First-principles data

Bi2Al4O9 (space group Pbam), neutral O vacancy (site 3 of 4), 30-atom cell | GGA-PBE | calculated width of the largest electronic gap close to E_F: 1.530 eV | calculated gap between the highest occupied and lowest unoccupied levels: 1.530 eV
WMoSe2Te2 (space group P3m1), neutral Se-on-W antisite, 24-atom cell | rev-vdW-DF2 | mean radial shift ⟨Δr⟩ of the defect's first neighbours (negative if inward): 0.204 Å | maximum host-atom displacement Δr_max: 0.591 Å
La2SSe2 (space group No. 187) | PET-MAD-S 1.6 (machine-learned potential) | formation enthalpy: -2.09 eV/atom
MoSi2-type FeAl2(100), film thickness 8.9 Å | GGA-PBEsol (remark: doubtful) | vacuum work function: 4.26 eV
CoWP(001) (space group No. 62), film thickness 6.7 Å | GGA-PBEsol | vacuum work function: 4.34 eV
Nb4VSe8 (space group No. 194) | HSE06 hybrid DFT | highest spin moment of any atom: 1.833 Bohr magnetons
WMo2(0001) (space group No. 164), film thickness 5.4 Å | DFT-LDA | vacuum work function: 4.23 eV
ThCu2, thin (10-11)-oriented layer, about 10 Å thick, with aluminum in place of the outermost copper | r2SCAN+SOC | density of electronic states g(E) within roughly 0.2 eV on either side of the Fermi level: 0.630 states/eV per atom
alpha-quartz beryllium fluoride(0001) (space group No. 152), film thickness 7.0 Å | HSE06@PBE | calculated lowest direct band-gap energy E_dir: 9.462 eV
cristobalite-type boron phosphate (space group No. 82), Ge-on-B substitution, site fraction 1/5 | vdW-DF-cx | M_tot per cell: 1 Bohr magnetons | highest spin moment of any atom: 0.316 Bohr magnetons
Zn5S3Se2 (space group Cm), neutral S vacancy (site 3 of 3), 30-atom cell, from the pure elements | r2SCAN meta-GGA (remark: doubtful: it includes the strain energy of another functional's geometry) | formation energy: 4.04 eV
manganese(II) selenide (space group No. 12), Sb-on-Se substitution, doped at 1 in 18, biaxially strained by +2% in the (11-20) plane | GGA-PBEsol | lattice parameter a: 6.596 Å | unit-cell parameter b: 3.698 Å | length of lattice vector c: 3.813 Å | average nearest-neighbor distance at the 6-coordinate dopant site: 2.751 Å | relative change in volume per atom: 0.111 %
Au5CoSn6 (space group No. 164), neutral Co self-interstitial, 36-atom host supercell | GGA-PBE | density of electronic states g(E) within roughly 0.4 eV on either side of the Fermi level: 0.472 states/eV per atom
willemite-II silicon nitride (space group No. 220), neutral N vacancy, 28-atom host supercell, N-rich regime | GGA-PBE (remark: doubtful: it includes the strain energy of another functional's geometry) | formation energy: 5.23 eV
MnP-type IrSi (space group Pnma), (100) surface, 11.1 Å film | GGA-PBE | density of electronic states g(E) within roughly 0.2 eV on either side of the Fermi level: 0.598 states/eV per atom
PdAuSn8(010) (space group No. 21), film thickness 5.8 Å | GGA-PBEsol (remark: doubtful) | density of electronic states g(E) within roughly 0.2 eV on either side of the Fermi level: 0.208 states/eV per atom
CdZnCl4, isolated sheet | GGA-PBE | ionisation energy: 7.93 eV
Hf2NP (space group No. 166), neutral Hf self-interstitial, 28-atom simulation cell, with respect to the elemental phases | MACE-MPA-0 (machine-learned potential) | formation energy: 6.08 eV
Hf3S5Se, isolated sheet | GGA-PBE | ionisation energy: 6.24 eV
Fe4C (space group Pm-3m), O substituting for C, 25% O | WC | density of electronic states g(E) within roughly 0.4 eV on either side of the Fermi level: 0.987 states/eV per atom | spin polarisation near the Fermi level: -35.46 % | M_tot per cell: 32.36 Bohr magnetons | highest spin moment of any atom: 2.559 Bohr magnetons
indium(III) arsenide, Fe-on-In substitution, site fraction 1/16 | r2SCAN meta-GGA (remark: doubtful) | M_tot per cell: 5 Bohr magnetons
WSSe, neutral S-on-W antisite in a sheet, 36-atom cell | HSE06@PBE (remark: doubtful) | ionisation energy: 4.88 eV
wurtzite GaP (space group P63mc), neutral P-on-Ga antisite, under -1.5% of biaxial strain in the (0001) plane, 36-atom cell | r2SCAN+D3(BJ) | calculated gap between the highest occupied and lowest unoccupied levels: 0.305 eV
Cd2ZnS2Se(010) (space group No. 44), film thickness 12.1 Å | HSE06@PBE | ionisation energy: 6.38 eV